DFT results

r²SCAN gives an O atom (bonded to 1 In, 1 Ga and 2 Zn; to 1 In, 1 Ga and 1 Zn without the defect; 3.05 Å from the defect) at an O vacancy (charge 0; the missing O was bonded to 1 In and 2 Zn; nearest metals Zn at 1.6 Å, In at 1.8 Å, Zn at 2.1 Å, Zn at 3.8 Å and In at 4.0 Å) in amorphous InGaZnO4 of low density (5.24 g/cm³) (remark: such values missed their lab check; a learned potential made the glass) a nuclear quadrupole coupling constant C_Q of ¹⁷O of -3.89 MHz and an electric field gradient asymmetry parameter of 0.40.